Simulation summary

With rev-vdW-DF2, we obtain for Al(C2H5)Cl* dissociation to Al(C2H5)* + Cl* on the (110) face of Al-terminated D0₂₃ (ZrAl3-type) ZrAl3 (remark: this method puts whole depositions too far uphill) a Δ_rE for separately adsorbed species of -0.06 eV.

With HSE06, we obtain for a Zn substitutional on Hf in hafnon (HfSiO4) (charge -1, spin 1/2, about Cs symmetry, nucleus: O with 1 Si at 1.57 Å and 1 Hf at 2.09 Å, 2.54 Å from the atom with the most spin) (remark: this charge is never the stable one) a ¹⁷O Fermi contact term of -13.1 MHz, a ¹⁷O anisotropic hfi parameter (A∥ − a)/2 of -16.9 MHz, an integrated spin magnetization in the atom's Voronoi volume of 0.098 electrons, an integrated s spin density inside the atomic PAW sphere of 0.002 electrons and a p-projected spin magnetization within the atom's PAW sphere of 0.087 electrons.

With rev-vdW-DF2, we obtain for the elementary step CNH* → CN* + H* on the Si-precovered (15.3 per nm²) Si-terminated IrSi(011) surface, axes b < a < c (cell cross-section 1.57 nm^2) (remark: this method missed its lab check on clean surfaces' barriers; the surface itself rearranges; the barrier may be far too high, as the path may not begin at the reactant's lowest pose; the layer is metastable) a transition-state energy relative to the separately adsorbed products of 1.47 eV.

With RPBE//r2SCAN+rVV10, we obtain for the reaction Zr(NH2)2* + 2 F* → ZrF2(NH2)2(g) at the added Zr atom (originally bonded to 6 F) on β-ZrF4(100) with one ZrF4 adunit (1.54 nm^2 surface supercell) (remark: not checked against measurements; a state may be metastable) a desorption energy (E_des) of the etch product of 0.59 eV.

Calculations on a Cd substitutional on Al in YAl3N4 in Cm (ordered-alloy cell, site 2a, N coordination number 4, mean interatomic distance to these N atoms 1.96 Å) with DD-RSH-CAM (remark: a lower state may be missing; this method missed its lab check on levels) yield a ZPL of the conduction-band-to-defect transition (initial charge state 0) of 3.12 eV, a Franck–Condon shift for electron capture at charge 0 of 0.67 eV, an average phonon energy ⟨ħω⟩ for electron trapping at a defect of charge 0 of 66 meV, a lower bound on the Huang–Rhys factor S for electron capture in charge state 0 of 10.2, a classical ΔE_b for nonradiative electron capture at charge 0 of 2.24 eV and a PL band maximum ħω_max for radiative capture of a CBM electron in charge state 0 of 2.45 eV.

With LAK on r2SCAN geometries, we obtain for an In atom (bonded to 5 O; to 6 O without the defect; 2.70 Å from the defect) at an O vacancy holding one H (charge -1; as H on metal; the missing O was bonded to 4 In; nearest metals In at 1.9 Å, In at 2.1 Å, In at 2.4 Å, In at 2.9 Å and Ga at 3.5 Å) in amorphous In-Ga-Zn oxide (In:Ga:Zn = 3:2:1) (remark: such values missed their lab check, which had only other elements; a learned potential made the glass; it may ionize in a larger cell; metals trap two of the electrons, and in HSE06 such forms are almost never as stable as charge +1) a QCC C_Q for In-115 of 427 MHz.

With DD-PBE0 + transition-state theory with r2SCAN prefactors, we obtain for H_i in a-In-Ga-Zn-O (In:Ga:Zn = 4:1:1) (174-atom supercell, sample 3) (remark: a learned potential made the glass; the activation energy is too high, to judge by measurements) a log10 of the defect diffusion coefficient in cm²/s for charge state +1 at 100 °C of -17.5, a log10 of the defect diffusion coefficient in cm²/s for charge state +1 at 200 °C of -14.4, a log10 of the defect diffusion coefficient in cm²/s for charge state +1 at 300 °C of -12.3 and a log10 of the defect diffusion coefficient in cm²/s for charge state +1 at 400 °C of -10.7.

With HSE06 on r2SCAN geometries, we obtain for an O atom (bonded to 1 In and 2 Ga; 2.91 Å from the defect) at interstitial H (charge -1; as a hydroxyl; nearest metals Ga at 2.5 Å, Ga at 2.6 Å, In at 2.8 Å, In at 3.0 Å and In at 3.1 Å) in amorphous In-Ga mixed oxide with a molar In-to-Ga ratio of 1:2 (remark: such values missed their lab check; a learned potential made the glass; metals trap two of the electrons, and in HSE06 such forms are almost never as stable as charge +1; includes a lasting rearrangement of the glass) an oxygen-17 quadrupolar coupling C_Q of 5.72 MHz.

Calculations on a Zn atom (bonded to 5 O; to 4 O without the defect; 3.72 Å from the defect) at an O vacancy (charge +2; the missing O was bonded to 2 Ga and 1 Zn; nearest metals Zn at 2.1 Å, Ga at 2.1 Å, Ga at 2.5 Å, Ga at 3.1 Å and Ga at 3.7 Å) in amorphous Ga-Zn oxide (Ga:Zn = 1:1) with r²SCAN (remark: such values missed their lab check; a learned potential made the glass; includes a lasting rearrangement of the glass) yield a ⁶⁷Zn quadrupole coupling C_Q (eQV_zz/h) of 18.6 MHz and an electric field gradient asymmetry parameter of 0.37.

Calculations on the ligand-exchange pathway from InH2Cl + SiH4 to InH3 + SiH3Cl in the gas phase with ωB97M-V//ωB97X-D3(BJ) yield a transmission coefficient κ (Eckart tunneling, highest TS, 100 °C) of 1.1, a transmission coefficient κ (Eckart tunneling, highest TS, 200 °C) of 1, a transmission coefficient κ (Eckart tunneling, highest TS, 300 °C) of 1 and a transmission coefficient κ (Eckart tunneling, highest TS, 400 °C) of 1.

With HSE06 ΔSCF on r2SCAN+rVV10 geometries, we obtain for a C atom (bonded to H, 2 C and Pt; one of 2 alike) of intact adsorbed Pt(MeCp)Me3 on bare Si(100) in the p(2×2) buckled-dimer reconstruction (coverage = 0.85/nm2) (remark: its lab check passed, but had no case like this; partly dissociated, with a bond stretched by over 18%; at best metastable, as a reacted form is lower) an E_B(C 1s) (adsorbate-free surface E_vac = 0, calibrated to one experimental line) of 289.79 eV.

With RPBE//rev-vdW-DF2, we obtain for the reaction Al(iPr-amd)I* → AlI* + iPr-amd* on Al-terminated Ni2Al3(10-11) (iPr-amd: N,N'-diisopropylacetamidinate) a transition-state energy relative to the adsorbed reactant of 1.28 eV.

Calculations on Cu on Si's site in 4H-SiC in P63mc (4H polytype, hexagonal (h) Si site, charge -2, 1 unpaired electron, no free-carrier scattering, 1e20 defects/cm³) with HSE06 (partly with r2SCAN force constants) + T-matrix and Boltzmann transport (remark: the same calculation in r2SCAN missed its lab check on dopants that give free carriers; the defect's scattering is probably a little low; leaves out scattering by the defect's spin or reorientation; rough, as its electronic state depends on the k-points) yield a ⟨τ_ph-def⁻¹⟩ at 2 THz (IFC perturbation only) of 0.89 ns⁻¹, a ⟨τ_ph-def⁻¹⟩ at 3 THz (IFC perturbation only) of 5.2 ns⁻¹, a ⟨τ_ph-def⁻¹⟩ at 4 THz (IFC perturbation only) of 21 ns⁻¹, a ⟨τ_ph-def⁻¹⟩ at 6 THz (IFC perturbation only) of 160 ns⁻¹, a ⟨τ_ph-def⁻¹⟩ at 8 THz (IFC perturbation only) of 180 ns⁻¹ and a ⟨τ_ph-def⁻¹⟩ at 12 THz (IFC perturbation only) of 110 ns⁻¹.

Calculations on an Y substitutional on Hf in ordered Hf0.5Zr0.5O2 in Pc (polar orthorhombic phase, Hf and Zr in alternate (001) planes, charge +1, spin 1, about C1 symmetry, nucleus: O with 2 Hf at 2.06 to 2.12 Å and 1 Zr at 2.19 Å, 2.72 Å from the atom with the most spin) with HSE06 (remark: a lower, rearranged state exists; the defect's images may have set the spin's place) yield a p-projected spin magnetization within the atom's PAW sphere of 0.033 electrons.

Calculations on a Zn atom (neighbours O at 1.92, 1.95, 2.02 and 2.17 Å; nearest metal Ga at 2.75 Å; 2.46 Å from the defect) at interstitial H (charge +1; as a hydroxyl; nearest metals Zn at 2.5 Å, Zn at 2.5 Å, In at 2.7 Å, In at 2.7 Å and In at 2.7 Å) in amorphous oxide with a metal composition of In:Ga:Zn = 1:1:2 with HSE06 on r2SCAN geometries (remark: such values missed their lab check; a learned potential made the glass; includes a lasting rearrangement of the glass) yield a ⁶⁷Zn quadrupole coupling C_Q (eQV_zz/h) of 34.7 MHz and an electric field gradient asymmetry parameter of 0.54.

With r2SCAN+rVV10//rev-vdW-DF2, we obtain for H2O adsorbed on Al-terminated NiAl(100) (remark: the same calculation in rev-vdW-DF2 missed its lab check) a binding energy to the surface (negative if bound) of -1.01 eV.

With r2SCAN+rVV10, we obtain for the band of the torsion of OH bonded to Si (one mode per cell) at the reacting site before the step O-HfCl3* + iPrOH → O-HfCl2(OiPr)* + HCl (earlier: HfCl4 binds at O-H and loses Cl as HCl) on α-cristobalite SiO2(101) surface with 4.9 single silanol groups per nm² (supercell cross-section 1.6 nm²) (remark: such values missed their lab check in r2SCAN+rVV10) a wave number (harmonic) of 509 cm-1 and a harmonic frequency with H replaced by D of 369 cm-1.

Calculations on a pair made of a Sr substitutional on Hf and a Sn substitutional on Hf in monoclinic HfO2 (charge -1, spin 1/2, about C1 symmetry, nucleus: O with 3 Hf at 2.05 to 2.12 Å, 2.71 Å from the atom with the most spin) with r2SCAN on HSE06 geometries (remark: this charge is never the stable one; in a test radical the isotropic part was over 25% off the all-electron value) yield a ¹⁷O Fermi contact term of -6.18 MHz and a ¹⁷O anisotropic hfi parameter (A∥ − a)/2 of -4.65 MHz.

With harmonic transition-state theory on RPBE//rev-vdW-DF2, we obtain for the dissociation of adsorbed N2O into adsorbed NO and N on Ir(111) with 1.9 preadsorbed Cp ligands per nm² (cell cross-section 1.61 nm^2) (remark: the layer has a lower arrangement that the search missed; the barrier may be too high, as the path starts above the reactants' lowest state; counts from the reactant's rearranged layer; the top may be too high, as its layer is in a higher form than the reactant's) a log10 of the reverse reaction rate per site in s⁻¹ at unit coverages and 300 °C of 1.8 and a log10 of the reactive sticking probability at 300 °C, assuming no blocking by the layer of -7.9.

With HSE06, we obtain for an Ir substitutional on Mg in ordered Mg0.125Zn0.875Se in F-43m (ordered phase of the alloy) a ZPL of the conduction-band-to-defect transition (initial charge state +1) of 1.71 eV, a Franck–Condon shift for electron capture at charge +1 of 0.37 eV, an average phonon energy ⟨ħω⟩ for electron trapping at a defect of charge +1 of 25 meV, a lower bound on the Huang–Rhys factor S for electron capture in charge state +1 of 15.0, a classical ΔE_b for nonradiative electron capture at charge +1 of 1.22 eV and a PL band maximum ħω_max for radiative capture of a CBM electron in charge state +1 of 1.34 eV.

With LAK on r2SCAN geometries, we obtain for a Zn atom (bonded to 4 O; to 5 O without the defect; 2.41 Å from the defect) at an O vacancy (charge 0; the missing O was bonded to 3 In and 1 Zn; nearest metals In at 2.2 Å, In at 2.3 Å, Zn at 2.4 Å, Zn at 3.2 Å and Zn at 3.2 Å) in amorphous oxide with a metal composition of In:Ga:Zn = 2:1:3 (remark: such values missed their lab check; a learned potential made the glass; it may ionize in a larger cell; includes a lasting rearrangement of the glass) a ⁶⁷Zn quadrupole coupling C_Q (eQV_zz/h) of 20.2 MHz.

Calculations on perovskite CaTiO3 with 1 K for Ca and 1 Ta for Ti in 8 formula units (one quasi-random cell, stress-free, space group P1, pseudocubic axes a ≤ b ≤ c, single domain at 0 K and fixed strain) with LDA (remark: the same calculation in r2SCAN+rVV10 missed its lab check; the perovskite cell's tilts and polarity may come from its cation order; the cell is polar, so this may be a frozen ferroelectric's response; r2SCAN+rVV10 overestimates undoped CaTiO3's permittivity) yield a smallest principal value of the zero-frequency dielectric tensor of 103, an intermediate principal static dielectric constant of 160 and a largest principal component of the total (electronic + ionic) static dielectric tensor of 386.

With r²SCAN, we obtain for an Mg atom dissolved interstitially in amorphous Si4O5N2 (q = +1, average of the lowest-energy sites of the cells) (remark: a learned potential made the glass) a Bader effective charge of Mg, positive for electron loss of 1.75 e and a spin moment of the whole cell (N↑ − N↓) of 1 μB.

With transition-state theory with Eckart tunneling on CCSD(T)//ωB97X-D3(BJ), we obtain for the ligand-exchange pathway from WH2Cl4 + SiH4 to WH3Cl3 + SiH3Cl in the gas phase (remark: not checked against measurements; a lower saddle may exist; its basis overbinds saddles with such heavy atoms, so the barrier is probably too low) a log10 k at 100 °C (high-pressure limit, k in cm³ molecule⁻¹ s⁻¹) of -18.9, a log10 k at 200 °C (high-pressure limit, k in cm³ molecule⁻¹ s⁻¹) of -17.8, a log10 k at 300 °C (high-pressure limit, k in cm³ molecule⁻¹ s⁻¹) of -17.2 and a log10 k at 400 °C (high-pressure limit, k in cm³ molecule⁻¹ s⁻¹) of -16.6.